Simulation summary

CuAu-ordered GaAlAs2 [P-4m2] (-1% isotropic strain within the (001) plane) was studied in PET-OMat-S (machine-learned potential), where its lowest optical phonon at the zone centre (negative if imaginary) equals 81.80 cm⁻¹.